* BiTiO3 (bismuth titanium oxide) in R-3c: MACE-MPA-0 (machine-learned potential) lowest zone-center optical phonon frequency (negative if imaginary) -144.5 cm⁻¹
* Li4RuIrO6 (lithium ruthenium iridium oxide) in C2, (010) in-plane biaxial strain of +0.8%: DFT-PBE unit-cell parameter a 5.155 Å, b-axis lattice constant 8.799 Å, lattice parameter c 5.222 Å, crystal density 6.194 g/cm3, nearest-neighbor distance averaged over all atoms 2.053 Å, shortest O–X distance (X in the first shell) 2.016 Å
* KAgSnF6 in F-43m: PBE+D3(BJ) lowest zone-center optical phonon frequency (negative if imaginary) -84.35 cm⁻¹
* HfTa intermetallic in Cmmm: DFT-PBE crystal density 14.87 g/cm3, nearest-neighbor distance averaged over all atoms 2.960 Å, unit-cell parameter a 3.429 Å, b-axis lattice constant 4.825 Å, lattice parameter c 4.853 Å, ⟨dNN⟩ (Ta site, 10-fold coordination) 3.057 Å